Calculated properties

[PBE0-D4//rev-vdW-DF2] solid C3H9Cl3N2Si (SMILES CN(C)N(C)[Si](Cl)(Cl)Cl), crystal of discrete molecules packed in P21/c, 4 f.u. in the primitive cell (remark: the same calculation in rev-vdW-DF2 missed its lab check on differences between like compounds): electronic sublimation energy (no vibrational corrections) = 73.5 kJ mol⁻¹, ΔH_subl at T = 298 K = 68.4 kJ mol⁻¹, static sublimation energy (D4 dispersion term only) = 76.4 kJ mol⁻¹
[RPBE] Si at the coincidence interface of Cu(111) with Si-terminated 3C-SiC(111), area per solute 0.72 nm², supercell with 13:9 surface cells, rotation angle 13.9°, in-plane strains in SiC of -1.4% and -1.4% (remark: the same calculation in r2SCAN missed its lab check; an idealized interface, with no sites tried inside the SiC; the conductor would break within itself first; includes a transfer of charge that parted faces wouldn't have): Δ(2γ_int) per solute atom in the Rice-Wang model, solute on the SiC fracture surface (negative = embrittling) = -0.64 eV
[RPBE//rev-vdW-DF2] star-C4 adsorbed on Si-terminated Mo3Si(110), star-C4: three bare carbon atoms around a fourth (remark: the same calculation in rev-vdW-DF2 missed its lab check; the surface itself rearranges): E_f (vs. CH4(g), H2(g)) = 9.69 eV
[ωB97M-V//ωB97X-D3(BJ)] gas-phase dissociation TeCl(NHMe)⁻ → TeCl + NHMe⁻ (remark: not checked against measurements): 0 K dissociation energy = 3.21 eV
[r²SCAN-D4//ωB97X-D3(BJ)] gas-phase ion-pair formation e⁻ + Sb(SiMe3)2 → Sb(SiMe3)⁻ + SiMe3⁺ + e⁻ (remark: not checked against measurements): minimum energy thermochemically required for the reaction at 0 K = 7.21 eV
[PBEsol ΔSCF on r²SCAN geometries] zincblende BN, carbon-for-boron substitution (C_B), charge -1, atom: N with 1 C at 1.48 Å and 3 B at 1.54 Å, 1.5 Å from the defect (remark: such values missed their lab check): N 1s core-level shift relative to the perfect crystal = -0.19 eV
[HSE06] α-quartz SiO2 (P3221), iron-for-silicon substitution (Fe_Si), charge +1, spin 3/2, about C2 symmetry, nucleus: O with 1 Si at 1.66 Å and 1 Fe at 1.69 Å, 1.69 Å from the atom with the most spin, mean of 2 alike: site-projected net spin of p character (PAW sphere) = 0.100 electrons
[ωB97M-V//ωB97X-D3(BJ)] gas-phase elimination of an atomic chlorine anion from GeClI2⁻ to leave GeI2 (remark: not checked against measurements): 0 K dissociation energy = 2.45 eV
[r2SCAN] polar orthorhombic Hf0.5Zr0.5O2 with Ce substituting for 25% of the cations, unstressed, disorder represented by a single Hf12Zr12Ce8O64 quasirandom cell: mean static relative permittivity at constant strain = 30.1, low-frequency dielectric constant along [100], the long axis, at constant strain = 24.7, ε22^S (static) = 30.2, static k value along the polar c axis at fixed strain = 35.3
[RPBE on r²SCAN+rVV10 geometries] a shorted capacitor of tetragonal (P4mm) PbTiO3 (001) between Ir-ended IrAl(001) electrodes, 17 cation planes thick, ending in TiO2, CsCl-type IrAl strained to fit the film, abrupt single-domain model (remark: not checked against measurements; the electrode is strained by up to 8.3%; carriers spilled into the film in r2SCAN+rVV10, so barriers and fields reflect a pinned band edge, not the interface): normal component of the electric field within the film (negative if directed against the polarisation) = -2.5 MV/cm
[transition-state theory on rev-vdW-DF2//r²SCAN+rVV10] a-Si3N4 with 4.3 NH2/nm² and 4.3 NH/nm², reaction [C2H3O2]* + Hf(MeCp)2Me(OMe) → Me* + [C2H3O2]Hf(MeCp)2(OMe) (Hf(MeCp)2Me(OMe) = methoxo(methyl)bis(methylcyclopentadienyl)hafnium) at a full inhibitor layer of acetic acid (bound by AcOH + NH2* → C2H3O2* + NH3; 4.3 per nm²), less one molecule per cell,, surface cell area 1.16 nm², p = 10 Pa (remark: not checked against measurements; an unconfirmed saddle; its edge-sharing tetrahedra may be unusually reactive; one patch of a glass that a learned potential made; the slab has a lower form; with estimated vibrations): log10(r_net / s⁻¹) per site at 150 °C, competing reactions neglected = -21.5, log10(r_net / s⁻¹) per site at 250 °C, competing reactions neglected = -18.4, log10(r_net / s⁻¹) per site at 350 °C, competing reactions neglected = -16.2
[r²SCAN ΔSCF on r²SCAN+rVV10 geometries] bare InP(110), surface In atom (bonded to 3 P, and to F of the adsorbate; 0.3 Å below the adsorbate-free surface's top heavy atom) beside reacted F2 (split into F (on P) and F (on In)), coverage 0.68 per nm² (remark: its lab check passed, but had no case like this; other products may be lower): In 3d5/2 binding energy shift relative to the substrate peak = -0.20 eV, initial-state part of BE(In 3d5/2) − BE(substrate In 3d5/2) = -0.61 eV, core-hole screening contribution to the In 3d5/2 BE shift relative to the substrate signal = 0.41 eV
[PBEsol] hydrogen-terminated silicon (100)-(2×1) with one hydrogen atom at each end of every dimer, band of the antisymmetric C-H stretch of CH3 bonded to N (the lower in wavenumber of 2 such; 5 modes per cell) at the reacting site after the step Si-H* + HfCp(NMe2)3 → Si-Hf(C5H5)(NMe2)2* + HNMe2, 1.2 nm² surface cell (remark: the product may have lower forms): bond length averaged over the stretching bonds = 1.112 Å
[PBE0-D3(BJ)/SMD//B3LYP-D4 with no outer waters and a literature proton hydration energy] reaction [Ga(C2H3O2)(H2O)5]²⁺ ⇌ [Ga(C2H3O2)(OH)(H2O)4]⁺ + H⁺ in aqueous solution, ligand, in any protonation state: acetate (remark: the same calculation in ωB97M-V/SMD missed its lab check; the method's mean absolute error on like measurements is 4.1 log units): pK_a at 25 °C = 0.8
[B2GP-PLYP-D3(BJ)//ωB97X-D3(BJ)] gas-phase CO(OH)2 fragmenting into C(OH)2 and atomic oxygen, parent molecule: carbonic acid (remark: not checked against measurements): BDE at 0 K = 6.69 eV
[ωB97M-V/SMD//B3LYP-D4] intermediate in the aqueous cleavage of the Ge-Si bond of Ge(SiH3)2F-SiH3 (a cluster model of SiGe) by water, 3 further explicit waters, in pure water, associative path; at this point: adduct (remark: a structure keeps a stray imaginary mode): Wiberg bond order between the central Ge and the leaving Si = 0.97, partial charge on the central Ge from IAO population analysis = 0.34 e, q_IAO(leaving Si) = 0.45 e, Wiberg bond order of the new Ge–O bond = 0.17
[HSE06] O interstitial in 5:1:3 (In:Ga:Zn) amorphous In-Ga-Zn oxide, peroxo site, q = 0 geometry: d(O–Zn) = 2.03 Å, d(O–In) = 2.18 and 2.65 Å, d(O′–In) = 2.10 and 2.16 Å (remark: a learned potential made the glass; not checked against measurements, and a related check on crystals missed; the RPA puts such levels lower in energy; one site in one model): transition level ε(0/2-) measured down from the CBM = 0.65 eV
[r²SCAN + Boltzmann transport] Heusler ScNi2In (remark: this method missed its lab check): phonon-limited electrical resistivity at 295 K = 14.7 μΩ cm, phonon-limited electrical resistivity at 373 K = 18.8 μΩ cm, phonon-limited electrical resistivity at 673 K = 34.3 μΩ cm
[ωB97M-V//ωB97X-D3(BJ)] gas-phase reaction SiCl(CH3)3 + HOSiH2OSiH2OH → Si(CH3)3(OSiH2OSiH2OH) + HCl, second reactant: a molecular model of a pair of neighbouring silanols; surface modeled: silica: Eckart tunneling correction factor for the highest transition state at 100 °C = 1, Eckart tunneling correction factor for the highest transition state at 200 °C = 1, Eckart tunneling correction factor for the highest transition state at 300 °C = 1, Eckart tunneling correction factor for the highest transition state at 400 °C = 1
[CCSD(T)//ωB97X-D3(BJ)] gaseous SnH3(OH), name: trihydrido(hydroxo)tin (remark: not checked against measurements): first vertical ionization energy = 10.88 eV, AIE = 10.36 eV
[RPBE ΔSCF on r²SCAN+rVV10 geometries] bare (111)-oriented rhodium surface, Si atom (bonded to N and 3 C) of intact adsorbed SiMe3(NMe2), at a coverage of 1.01/nm² (remark: not checked against measurements; the hole is probably overscreened in this small cell): core-level Si 2p3/2 binding-energy shift (relative to Si bonded to N and 3 C in gaseous SiMe3(NMe2), after adding the adsorbate-free surface's work function) = 0.16 eV
[ωB97M-V//ωB97X-D3(BJ)] gaseous CH2FCN, name: fluoroacetonitrile: AIE = 12.32 eV
[B2GP-PLYP-D3(BJ)//ωB97X-D3(BJ)] gas-phase ion-pair process e⁻ + WF5(NCO) → WF5⁺ + NCO⁻ + e⁻ (remark: not checked against measurements): minimum energy thermochemically required for the reaction at 0 K = 9.35 eV
[r2SCAN] Cl substituting for Al at the coincidence interface of Al-terminated θ-CuAl2(001) with O-terminated α-quartz SiO2(0001), substituting for Al on the interface plane, one solute atom per 1.08 nm², matched at 3:5 surface cells, rotated by 15°, SiO2 strained by 3.5% and -0.4% (remark: not checked against measurements; an idealized interface, with no sites tried inside the SiO2; the partner has distorted; the solute relaxes over 1 Å off that site): E_seg relative to a substitutional site in bulk CuAl2 (negative if bound) = -2.35 eV
[HSE06] La7Ni16 (I-42m), r2SCAN structure: (ρ₀λ)_a, constant mean free path = 32.2 ×10⁻¹⁶ Ω m², ρλ along the c axis at constant λ = 34.5 ×10⁻¹⁶ Ω m², resistivity-mean free path product ρλ in the constant-λ approximation (from the orientationally averaged conductivity) = 32.9 ×10⁻¹⁶ Ω m²
[HSE06-D3(BJ)//r²SCAN+rVV10] β-ZrF4 (-111) surface, reaction Zr(acac)* + 3 F* → Zr vacancy + ZrF3(acac)(g) at a top Zr atom (originally bonded to 6 F), 1.80 nm² supercell (remark: not checked against measurements): etch product desorption energy = 2.61 eV
[rev-vdW-DF2] interstitial S atom beneath the tetragonal MoSi2(112) surface with Si termination, 1.2 × 10¹⁴ S atoms/cm², most stable position down to a depth of 2.15 Å (remark: metastable, as a structure with a displaced host atom lies over 1 eV lower): lowest of the three vibrational frequencies of S (host atoms fixed) = 295 1/cm, ν_mid(S) (middle of 3 modes, fixed host) = 323 1/cm, largest of the three sulfur vibration frequencies in the rigid-lattice approximation = 454 1/cm
[transition-state theory on optB88-vdW//r²SCAN+rVV10] amorphous HfO2 surface with an OH density of 6.7 nm⁻², reaction O-H* + HfCp2Cl2 → O-Hf(C5H5)Cl2* + CpH (HfCp2Cl2 = dichlorobis(cyclopentadienyl)hafnium) at a full inhibitor layer of acetylacetone (enol) (bound by Hacac + OH* → C5H7O2* + H2O; 3.3 per nm²), less one molecule per cell,, surface cell area 1.19 nm², p = 10 Pa (remark: not checked against measurements; from a constrained structure, not a true saddle; one patch of a glass that a learned potential made; with estimated vibrations): log10 of the forward rate constant from the adsorbed state (s⁻¹) at 250 °C = -12.2
[PBE0-D3(BJ)/SMD//B3LYP-D4 with no outer waters] aqueous conversion of [Mo(OH)4(H2O)2] (distorted octahedral, triplet) to [Mo(OH)4(H2O)] (trigonal bipyramidal, triplet), reaction balanced with liquid water (remark: not checked against measurements): standard Gibbs energy difference (products − reactants) at 25 °C = -12.8 kJ mol⁻¹
[r²SCAN+rVV10] crystalline HfF4 (C2/c), etch reaction HfF4(s) + CF3COOH(g) → HfF3(CF3COO)(g) + HF(g): overall energy of reaction per atom etched = 2.96 eV
[PBEsol on rescaled r²SCAN geometries] cubic Cu (Fm-3m), cleavage fracture on a (111) plane decorated with Pd_Cu substitutional defects, palladium sheet concentration 4.52/nm², equivalent to 1 in every 4 primitive planar cells, neutral supercell, split at an interlayer distance of 2.06 Å (remark: the same calculation in r2SCAN missed its lab check): change in relaxed cleavage energy per palladium atom (energy of segregation from the crystal to the cleaved surface, negative means embrittlement) = -0.09 eV, change in relaxed work of separation ΔW_sep/W_sep,0 relative to the pure crystal = -2.1 %
[LAK on r²SCAN geometries] amorphous In-Zn-O with In:Zn = 1:3, O atom (bonded to 2 In and 1 Zn at 1.95 to 2.25 Å), quenched structure 1, no defects (remark: such values missed their lab check; a learned potential made the glass): ¹⁷O quadrupolar coupling constant C_Q = -4.46 MHz